Simulation summary

tetragonal Sc2CdGa2 (space group P4/mbm)
functional: SevenNet-l3i5 (machine-learned potential)
cell volume per atom: 20.1 Å3/atom

triclinic RbSeO4F (space group P-1), lattice fixed to that of RbSO4F
functional: PBEsol
conduction-band effective mass: 2.47 m_e

Yb2O2Te (space group P-3m1), at 3 GPa
functional: N12-SX
conduction-band effective mass: 0.38 m_e

rhombohedral Mn3Fe2Pd2 (space group R3m), lattice fixed to that of Mn3Fe2Co2
functional: LDA
calculated E_g: 0.00 eV